Calculated properties

4H-SiC (P6₃mc, #186), antisite Si on the C sublattice neighboring antisite C on the Si sublattice, lowest-energy structure taken separately for each charge; DD-r2SCAN (remark: not checked against measurements); defect relaxation volume for q = 0 4.8 Å3; dE_f/dε for biaxial strain in the (001) plane, tension positive, q = 0 -124 meV/%; strain derivative of the defect formation energy for uniaxial stress along [100] (tensile strain positive), charge state 0, minimum over defect orientations -52 meV/%; maximum ∂E_form/∂ε over orientations, uniaxial tension along [100] with lateral relaxation, charge state 0 -45 meV/%
alpha-cristobalite SiO₂ (101) surface carrying 4.9 × 10¹⁴ single silanols/cm², band of the wag of CH2 bonded to C and O (the lower in wavenumber of 2 such; one mode per cell) at the reacting site after the step O-HfCl3* + glycol → O-HfCl2(OCH2CH2OH)* + HCl (earlier: HfCl4 binds at O-H and loses Cl as HCl), cell covering 1.6 square nanometres; PBEsol (remark: such values missed their lab check in r2SCAN+rVV10; another conformer than in r2SCAN+rVV10; the product may have lower forms); band position (harmonic approximation) 1320 cm⁻¹
isolated slab with 6 metal-atom layers built from bulk Fm-3m HfO₂ in the (100) orientation, 2 H₂O adsorbed on each surface per 25 Å² cell; r2SCAN+rVV10 (remark: not checked against measurements; the film left that phase as it relaxed, and what it became depends on the search; sensitive to the arrangement of H); effective coordination number (ECoN) of cation layer 1 from the higher-vacuum-level surface 6.8; effective coordination number (ECoN) of cation layer 2 from the higher-vacuum-level surface 6.8; effective coordination number (ECoN) of cation layer 3 from the higher-vacuum-level surface 6.8; effective coordination number (ECoN) of cation layer 4 from the higher-vacuum-level surface 6.8; effective coordination number (ECoN) of cation layer 5 from the higher-vacuum-level surface 6.7; effective coordination number (ECoN) of cation layer 6 from the higher-vacuum-level surface 6.5
dissociation step Al(CH₃CH(CH₂)CH₃)F_ads → Al(CH₃CH(CH₂)CH₃)_ads + F_ads at the Al/Ru-terminated (110) face of RuAl; harmonic transition-state theory on optB88-vdW//rev-vdW-DF2 (remark: the same calculation in rev-vdW-DF2 missed its lab check on barriers); log10 of the forward rate coefficient in s⁻¹ at 200 °C 8.6; log10 of the forward rate coefficient in s⁻¹ at 300 °C 9.6; log10 of the forward rate coefficient in s⁻¹ at 400 °C 10.3; 300 °C reverse rate constant per site at unit coverages, log10(k/s⁻¹) 13.1
atomic I adsorbate on Si-terminated NiSi₂(111) with a preadsorbed I density of 6.1 per nm², 1.15 nm² of surface per periodic cell; optB88-vdW//rev-vdW-DF2 (remark: the same calculation in rev-vdW-DF2 missed its lab check on clean surfaces); surface binding energy of the adsorbate, Eb (negative if bound) -1.96 eV; adsorption energy relative to that on the clean surface (positive = destabilized) 0.57 eV
amorphous phase of In-Ga-Zn-O with 1:1:2 cation stoichiometry, O atom (neighbours Ga at 1.88 Å (which has 4 O), Zn at 2.06 Å (4 O), In at 2.15 Å (6 O), In at 2.44 Å (6 O)), sample 5, generated by quenching, no defect introduced, smeared by 1 eV, energy axis anchored to the peak position measured for ZnO; r2SCAN with a full core hole (remark: such values missed their lab check; a learned potential made the glass); leading-edge position of the O K-edge XAS at σ_abs = 0.25 Mb 532.22 eV; E_centroid (O K-edge XAS, 528–548 eV) 538.18 eV; E_peak (O K-edge XAS, peak 1 of 2) 534.1 eV; position of the 2nd of 2 oxygen K-edge absorption peaks 537.1 eV
O_i near the Al₂SiO₅/GaN(0001) interface, 5.4 Å into the GaN from interface 2, the N face, (000-1), of GaN against Al2SiO5, bonded to 4 Ga at charge +2, bonded to 3 Ga at charge -2; HISS (remark: one site in one model; the same calculation in HSE06 missed its lab check); (0/-2) charge transition level above the VBM of GaN 3.35 eV
reaction H2O2* → 2 OH* on Ir(111) precovered with 1.9 hfac per nm², 1.61 nm² cell, hfac: hexafluoroacetylacetonate; harmonic transition-state theory on RPBE//rev-vdW-DF2 (remark: the layer rearranges into a higher form than its reference, and a lower one may exist; the saddle has no imaginary mode on a rigid slab; the saddle is mainly another motion than the bond's breaking); 300 °C reverse rate constant per site at unit coverages, log10(k/s⁻¹) -5.5